Simulation summary

Within ωB97X-D3(BJ), gaseous IrCp(C2H4)2⁺ (doublet, cation of: (cyclopentadienyl)bis(ethylene)iridium) is found to have a Hirshfeld spin population on each ethylene ligand of 0.12.
gaseous RhCp(C2H4)2⁺ (doublet, cation of: (cyclopentadienyl)bis(ethylene)rhodium) was studied in ωB97X-D3(BJ), where its Hirshfeld spin population on each ethylene ligand equals 0.08.